DFT (PBEsol) gives Co3Ir3Ti2 (space group R-3m, no. 166) (1 + 1 superlattice) an average volume per atom of 12.8 Å3/atom.
HISS+SOC gives AlRe4W (space group F-43m, no. 216) an average volume per atom of 15.6 Å3/atom.
DFT (PBEsol) gives Ge2SSeSn2Te2 (space group Pc, no. 7) (2 + 2 superlattice) an average volume per atom of 25.7 Å3/atom.
PET-OMat-S (machine-learned potential) gives C4LaY (space group P4/mmm, no. 123) (1 + 1 superlattice) an average volume per atom of 15.6 Å3/atom.
PET-OMat-S (machine-learned potential) gives AuFeY2 (space group P4/mmm, no. 123) an average volume per atom of 20.9 Å3/atom.
DFT (PBEsol) gives CdK2PbRb2SnZn (space group Cm, no. 8) (1 + 1 superlattice) an average volume per atom of 37.9 Å3/atom.
DFT-LDA predicts that GeHfTi (space group P4/mbm, no. 127) (1 + 1 superlattice) has an average volume per atom of 17.0 Å3/atom.
DFT (PBEsol) gives Al10MoW (space group P312, no. 149) (1 + 1 superlattice) an average volume per atom of 15.1 Å3/atom.